| crystal | system | method | remark | core-level Zr 3d5/2 binding-energy shift (relative to the substrate's own line) [eV] | initial-state part of the Zr 3d5/2 shift (relative to the substrate's own line) [eV] | final-state (screening) part of the Zr 3d5/2 shift (relative to the substrate's own line) [eV] |
|---|---|---|---|---|---|---|
| hydroxylated monoclinic ZrO2(-111), with 4.5 bridging OH per nm² | surface Zr atom (bonded to 6 O, and to O of the adsorbate; 1.5 Å below the adsorbate-free surface's top heavy atom) beside intact adsorbed tBuCOOH, coverage 0.75 per nm² | r2SCAN ΔSCF on r2SCAN+rVV10 geometries | its lab check passed, but had no case like this; at best metastable, as a reacted form is lower; less sure for a transition metal in a compound | -0.11 | -0.22 | 0.11 |